First-principles data

We ran DFT (PBE) on the (0001) surface of C40 NbSi2 (P6222) (10.9 Å film) and found that its density of electronic states g(E) within roughly 0.2 eV on either side of the Fermi level is 0.756 states/eV per atom.